Computed values

| Compound | Space group | Case | Theory | Result |
|---|---|---|---|---|
| orthorhombic Li4GeO4 (110) surface | Cmcm | Li-terminated, with 2 Li beneath | r2SCAN meta-GGA | filled surface-state level above E_v 0.11 eV; unoccupied surface-state depth (E_c − E_ss) 0.40 eV; directionally averaged tensile surface stress 0.4 N/m |
| tetragonal MnMo2B2 (110) surface | P4/mbm | Mo-terminated, with 2 Mn beneath | r2SCAN meta-GGA | electron work function 4.60 eV |
| β-CaB4O7 | - | Ge-for-B substitution (Ge_B), Wyckoff site 4b, x = 0.12, y = 0.67, z = 0.49, growth conditions minimizing the defect formation energy | r²SCAN with HSE06 band edges | formation energy for E_F in the middle of the band gap 3.25 eV |
| delafossite-type TaCuN2 (01-15) surface | - | terminated by a half layer of Cu, with TaN2 beneath, from the bulk band edges | HSE06 hybrid DFT | electron affinity χ 3.54 eV |